Ge3SbGaTe6 [R3m] by r²SCAN+rVV10 (remark: without LO-TO splitting) => highest phonon wavenumber at q = 0 (without LO–TO splitting) 197 cm^-1
Cu₂VTeS₃ [Cm, no. 8], (001) in-plane biaxial strain of +1.5%, no out-of-plane cell relaxation by HISS+SOC => density of electronic states g(E) within roughly 0.2 eV on either side of the Fermi level 0.408 states/eV per atom
ordered NiGa₀.₅Al₀.₅ [Fm-3m, no. 225] by DFT-r2SCAN => λe-ph 0.356, mean free path of electrons at room temperature 13.88 nm
Cu2AuBiSe4 [I-42m] by SevenNet-0 (machine-learned potential) (remark: doubtful: the cell and its end members may not have kept one structure) => energy of mixing ΔE_mix (reference states: Cu₃BiSe₄ and Au₃BiSe₄, both in space group I-42m) -16.29 meV atom⁻¹